DFT results

Q: What does r²SCAN give for a freestanding sheet of GaSbTe3 (remark: doubtful: the k-points may have missed a band edge, or a crossing of bands)?
A: The ionization energy is 4.9 eV.

Q: What does GGA-PBEsol give for a freestanding sheet of ordered W0.5Mo0.5Se2?
A: The ionization energy is 5.2 eV.

Task: estimate the revPBE result for a sheet of NiAsS3.
Answer: ionization energy 5.1 eV

Task: estimate the rev-vdW-DF2 result for a freestanding sheet of ordered PbS0.75Se0.25 (remark: doubtful).
Answer: ionization energy 4.4 eV

Q: What does GGA-PBEsol give for a freestanding sheet of Pt2TiS2Se4 (uniaxial ε = -1% along the shortest lattice translation) (remark: doubtful)?
A: The ionization energy is 5.4 eV.

Q: What does GGA-PBEsol give for a sheet of SnPtSe4 (-1% biaxial strain in its plane)?
A: The ionization energy is 5.4 eV.

Task: estimate the GGA-PBE result for a freestanding sheet of Bi2MnTe4.
Answer: ionization energy 4.7 eV

Q: What does LDA give for a freestanding sheet of GeBiSbS4 (remark: doubtful)?
A: The ionization energy is 6.4 eV.

Q: What does PBE+D4 give for a freestanding sheet of antimony telluride?
A: The ionization energy is 4.9 eV.

Task: estimate the HSE06@PBE result for a freestanding sheet of Sb2SeTe2 (remark: doubtful).
Answer: ionization energy 5.0 eV

Q: What does RPBE give for a freestanding sheet of HfSeTe (+3% in-plane biaxial strain)?
A: The ionization energy is 5.0 eV.

Q: What does LDA give for a freestanding sheet of ZrHfN2I2 (remark: doubtful)?
A: The ionization energy is 5.1 eV.

Task: estimate the GGA-PBE result for a freestanding sheet of Sn3Se5S (remark: doubtful).
Answer: ionization energy 6.2 eV

Q: What does PBE+D3(BJ) give for a freestanding sheet of BiSbS3?
A: The ionization energy is 6.0 eV.

Task: estimate the HSE03 result for a freestanding sheet of NiClI (+0.5% in-plane biaxial strain) (remark: doubtful).
Answer: ionization energy 6.5 eV

Q: What does r²SCAN give for a sheet of SnSb2Te4 (-1.2% biaxial strain in its plane)?
A: The ionization energy is 4.9 eV.